Calculated properties

| Formula | Space group | System | Functional | Effective mass of electrons [m_e] |
|---|---|---|---|---|
| ordered Mg0.5Cd0.25Hg0.25Te | I-4 | ε_biax = -3% in the (001) plane | TASK | 0.26 |